Simulation summary

* InAl$_{3}$N$_{4}$ (010) (Cm, #8), 6.4 Å slab: PBEsol E$_{vac}$ − E$_{VBM}$ 5.66 eV
* sudovikovite (platinum(IV) selenide), $\mathrm{Sn_{Pt}}$ defect, biaxial ε$_{∥}$ = +2.4% on (0001), doping level 1/9: PBE+D3(BJ) density of states N(E) averaged over approximately E$_{F}$ ± 0.4 eV 0.290 states/eV per atom
* YNi$_{2}$Si$_{2}$ (100) (I4/mmm, #139), 7.9 Å slab: PET-MAD-S 1.6 (machine-learned potential) surface energy 1.91 J m⁻²
* Mn$_{2}$Fe$_{3}$ (001) (Fmmm, #69), 9.9 Å slab: PBEsol density of states N(E) averaged over approximately E$_{F}$ ± 0.2 eV 1.433 states/eV per atom, near-E$_{F}$ spin polarization 36.47 %, largest on-site spin moment 2.215 Bohr magnetons
* Pb$_{3}$Cd$_{2}$Se$_{5}$ (C2/m, #12): PET-MAD-S 1.6 (machine-learned potential) volume 26.9 Å^3/atom
* LiBaBi (11-20) (P-6m2, #187), 7.3 Å slab: PBE (remark: doubtful: it includes the strain energy of another functional's geometry) surface energy 0.62 J m⁻²
* Sb$_{4}$Te$_{5}$Se, two-dimensional structure: PBEsol (remark: doubtful) E$_{vac}$ − E$_{VBM}$ 4.97 eV
* Ga$_{8}$P$_{5}$N$_{3}$ (I4/mmm, #139): LDA (remark: doubtful: it includes the strain energy of another functional's geometry) ΔH$_{mix}$ relative to GaN (Fm-3m) and GaP (Fm-3m) 299.5 meV per atom
* hcp Ag (P63/mmc), (0001) surface, 4.7 Å film: r2SCAN mean nearest-neighbour (NN) spacing 2.884 Å, separation of the film's two opposite outermost atomic planes 2.353 Å, minimum atomic pair distance r$_{min}$ 2.884 Å
* PbSnO$_{2}$ (P4mm, #99), two-dimensional structure, 2 layers thick: HSE06@PBE (remark: doubtful) CBM depth below vacuum 1.60 eV
* CdSiS3 (P3m1): LDA DOS at the Fermi level 0.306 states/eV per atom
* HfVO$_{4}$ (Cmmm, #65), neutral $\mathrm{Hf_{V}}$ defect, 24-atom cell, chemical potentials of the pure elements: PBEsol (remark: doubtful) ΔE$_{f}$ -3.65 eV
* tetragonal caesium perrhenate (001) (I4$_{1}$/amd, #141), 14.7 Å slab: PBEsol calculated band gap 4.22 eV
* InAlN$_{2}$ (100) (Pna2$_{1}$, #33), 8.6 Å slab: LAK E$_{vac}$ − E$_{VBM}$ 5.43 eV
* C40 vanadium disilicide (0001), 6.3 Å slab: r2SCAN (remark: doubtful: it includes the strain energy of another functional's geometry) surface energy 2.08 J m⁻²
* TaNO (C2/m): LDA (remark: doubtful: it includes the strain energy of another functional's geometry) enthalpy of formation -2.41 eV atom⁻¹
* AgInSn (P3m1), (11-20) surface, 8.7 Å film: r2SCAN+D3(BJ) density of states N(E) averaged over approximately E$_{F}$ ± 0.2 eV 0.319 states/eV per atom
* iron(II) chloride (100) (P4$_{2}$/mnm, #136), 14.8 Å slab: PBE (remark: not the ground state) net magnetization 1.33 μB/atom
* InGaSb2 (Cm): PET-OMat-S (machine-learned potential) enthalpy of formation 0.02 eV atom⁻¹
* NaAgCo$_{2}$O$_{4}$ (P-1, #2): revPBE (remark: doubtful) reciprocal of the direction-averaged inverse hole effective mass 4.535 m0
* NbMo2CN2 (P3m1), B substituting for C, 1 in 4: r2SCAN energy of substitution 0.14 eV
* HgZnSeTe (Pmm2, #25), $\mathrm{Br_{Te}}$ defect, 1 out of 8: SevenNet-0 (machine-learned potential) energy of substitution -0.71 eV
* TiBrCl (P4/nmm): PBE unit-cell edge length a 4.580 Å, c-axis lattice parameter 6.457 Å, ρ$_{calc}$ 4.002 g/cc, mean nearest-neighbour (NN) spacing 2.791 Å, minimum atomic pair distance r$_{min}$ 2.767 Å
* ZrNbB$_{4}$ (Pmmm, #47): PBE density of states N(E) averaged over approximately E$_{F}$ ± 0.4 eV 0.262 states/eV per atom, highest Gamma-point phonon wavenumber of the calculated cell 798.1 cm-1, ΔH$_{mix}$ relative to ZrB$_{2}$ (P6/mmm) and NbB$_{2}$ (P6/mmm) 2.563 meV per atom